Calculated properties

## Ta diffusion along the Σ5 (001) twist grain boundary in fcc Rh
RPBE results
remark: the same calculation in r2SCAN missed its lab check
Q ∥ [310] (incl. any defect formation): 1.80 eV
Q ∥ [-130] (incl. any defect formation): 1.80 eV

## Ti diffusion along the Σ5 (310)[001] symmetric tilt grain boundary in fcc Al
PBEsol results
remark: the same calculation in r2SCAN missed its lab check
Q ∥ [001] (incl. any defect formation): 1.36 eV
Q ∥ [1-30] (incl. any defect formation): 1.79 eV

## O transport along the Σ9 (114)[1-10] symmetric tilt GB in bcc W
PBEsol results
remark: the same calculation in r2SCAN missed its lab check
Q ∥ [1-10] (incl. any defect formation): 0.99 eV
Q ∥ [22-1] (incl. any defect formation): 3.10 eV
activation energy in the easiest direction minus the bulk value: 0.78 eV
activation energy in the easiest direction minus the bulk value, plus the segregation energy: -2.18 eV

## bulk diffusion of Pd in Ru
PBEsol results
remark: the same calculation in r2SCAN missed its lab check
Arrhenius activation energy for diffusion, including any point-defect formation term: 5.29 eV